DFT results

According to HSE06 hybrid DFT, a Sb atom occupying a Bi lattice site in BiZnPd₆ in P4/mmm (substitution level 1/4) has a density of states within about 0.4 eV of the Fermi level of 0.497 states/eV per atom.
According to HSE06 hybrid DFT, a (001) thin film of IrTiSc (around 8 Å in thickness, indices relative to the ordered structure's axes, outermost Sc exchanged for Zr) has a computed band gap of 0.0 eV.
According to PET-MAD-S 1.6 (machine-learned potential), a Sc atom occupying a Pt lattice site in Al₃Pt₂ in P3̄m1 (substitution level 1/18) has a substitution energy of 3.8 eV.
According to r2SCAN+D3(BJ)-ATM, the (100) facet of SnCuCa in P4/nmm (film thickness 8.9 Å) has a work function of 3.7 eV.
At the HISS level, the (112̄0) facet of In₅NP₄ in R3m (film thickness 4.0 Å) shows an ionization potential of 6.2 eV.
At the HISS level, a neutral Co vacancy in a sheet of CoFCl (36-atom cell) shows a computed widest gap near the Fermi level of 1.379 eV, a net spin moment of the cell of 33 μB and a largest spin moment on one atom of 3.167 μB.
At the r2SCAN meta-GGA level, the (101) facet of PtTa in P4/mmm (film thickness 4.6 Å) shows a work function of 4.7 eV.
According to r2SCAN meta-GGA, a neutral missing Pt atom (next to 1 Al, 2 Ge, 4 Pt and 4 Sc) in AlPt₄Sc₂Ge in Amm2 (24-site supercell) has a density of states within about 0.4 eV of the Fermi level of 0.327 states/eV per atom.
According to r2SCAN meta-GGA, W substituting for Hf in tetragonal SrHfO3 in I4/mcm (1 in 6) has a net spin moment of the cell of 2 μB.
At the MS-PBEl level, the (100) facet of CdAg₂SiTe₄ in I4̄2m (film thickness 6.3 Å) shows an electron affinity of 3.4 eV.
According to PET-OMat-S (machine-learned potential), InAlCu₄Sc₆ in I4/mmm has a shear modulus (Hill average) of 36.97 GPa, a Young's modulus (Hill average) of 96.16 GPa, a highest zone-centre vibration of the computed cell of 264.5 cm⁻¹, an energy of mixing from Sc3Cu2Al and Sc3Cu2In in the P4/mmm structure of 7.955 meV/atom, a Poisson's ratio (Hill average) of 0.301 and a longitudinal speed of sound in a polycrystal of 5.105 km/s.
According to MVS, the (110) facet of Pd₃Hf₅ in P4/mmm (film thickness 11.4 Å) has a density of states within about 0.2 eV of the Fermi level of 0.750 states/eV per atom.